{"compound": "ordered W₀.₅Mo₀.₅Al₅", "space_group": "No. 149", "system": "Cd at the Al position (Cd_Al) (site 2 of 5), site fraction 1/30", "method": "LAK", "remark": "doubtful: it includes the strain energy of another functional's geometry", "substitutional energy [eV]": 1.9}
{"compound": "Ag₄Mg₃Li", "space_group": "No. 229", "method": "DFT-PBEsol", "remark": "doubtful: it includes the strain energy of another functional's geometry", "excess enthalpy over a mechanical mixture of Pm3̄m MgAg and Pm3̄m LiAg [meV atom⁻¹]": -2.700}